Calculations on H substituting for O (4-fold site) in orthorhombic LaTiO3 in Pnma (1 in 24) with BEEF-vdW yield an average DOS within approximately ±0.4 eV of the Fermi level of 0.551 states/eV per atom.
With r²SCAN, we obtain for Au-site Pt in Ba₂Au in I4₁/amd, no. 141 (1 in every 8 substituted) a length of lattice vector a of 9.466 angstrom, a cell parameter along the c axis of 13.38 angstrom, an average of the 6 shortest interatomic distances from the doping site of 3.138 angstrom and a relative variation of the volume per atom of -1.197 %.
Calculations on a neutral S-on-Te antisite defect (site 2 of 3) in W₂Mo₂S₅Te₃ in P3m1, no. 156 (48-site supercell, all Δμ = 0 relative to the elemental phases) with r2SCAN+rVV10 yield an E_form of -1.47 eV.
With r²SCAN, we obtain for Ta substituting for Nb (site 3 of 4) in Nb4IrPd3Si4 in Pm (1 in 8) a length of lattice vector a of 6.445 angstrom, a length of lattice vector b of 3.770 angstrom, a cell parameter along the c axis of 7.394 angstrom, an average of the 13 shortest interatomic distances from the doping site of 2.889 angstrom and a relative variation of the volume per atom of -0.124 %.
Calculations on a neutral Ta monovacancy in TaCo₂B₄ in Immm, no. 71 (35 atoms per supercell) with r²SCAN yield an average DOS within approximately ±0.4 eV of the Fermi level of 0.405 states/eV per atom.
Calculations on Zn substituting for Cu (site 2 of 2) in Rb2Cu2TiTe4 in C222 (1 in 8) with r²SCAN yield a total spin magnetic moment of the cell of 1 μB and a maximum site-projected spin moment of 0.539 μB.
Calculations on vanadium-site Se in zircon-type ScVO₄ (1 in every 6 substituted) with r²SCAN yield a total spin magnetic moment of the cell of 1 μB and a maximum site-projected spin moment of 0.166 μB.
Calculations on Ta2Nb3VN6 in P-6m2 with PBEsol yield an average DOS within approximately ±0.4 eV of the Fermi level of 0.275 states/eV per atom.